{"compound": "hexagonal GaTe", "system": "sheet, layer count 4", "method": "PBE+D3(BJ)", "E_vac − E_CBM [eV]": 4.22}
{"compound": "CdHgSTe", "space_group": "P3m1", "system": "(11-20) surface, 6.5 Å film", "method": "GGA-PBE", "E_vac − E_CBM [eV]": 3.99}
{"compound": "wurtzite SiGe", "space_group": "P63mc", "system": "(11-20) surface, 5.9 Å film, hydrogen-capped", "method": "HSE06@PBE", "E_vac − E_CBM [eV]": 2.66}
{"compound": "Al2TeSe", "system": "sheet", "method": "GGA-PBEsol", "remark": "doubtful", "E_vac − E_CBM [eV]": 3.74}
{"compound": "BN", "system": "Se substituting for N in a sheet, 1 in 16", "method": "LDA", "remark": "doubtful", "E_vac − E_CBM [eV]": 2.81}
{"compound": "orthorhombic CaCl₂", "space_group": "#58", "system": "(001) face, thickness t = 10.3 Å", "method": "GGA-PBEsol", "E_vac − E_CBM [eV]": 1.71}
{"compound": "GaSe", "system": "sheet", "method": "HSE", "E_vac − E_CBM [eV]": 3.21}
{"compound": "ilmenite-type SnCdO₃", "system": "(0001) face, thickness t = 20.0 Å", "method": "GGA-PBEsol", "E_vac − E_CBM [eV]": 5.05}